First-principles data

Sn on Zn's site near the interface of amorphous Al2O3 on amorphous InGaZn4O7 (0.3 Å into the amorphous InGaZn4O7 from interface 1) was studied in HSE06 (remark: one site in one model; a metastable level; the glass itself may hold the carrier; this method missed its lab check), where its transition level above valence band of amorphous InGaZn4O7 (+1/0) equals 2.27 eV.

Within HISS, an O vacancy with added 2 H near the interface of amorphous HfO2 on amorphous InGaZn4O7 (0.9 Å into the amorphous InGaZn4O7 from interface 2) (remark: one site in one model; the passivant doesn't stay bonded at the defect; a nearby site is lower; a lower state of another sort isn't counted; includes a wider rearrangement of the stack; the same calculation in HSE06 missed its lab check) is found to have a transition level above valence band of amorphous InGaZn4O7 (+4/+2) of 1.70 eV.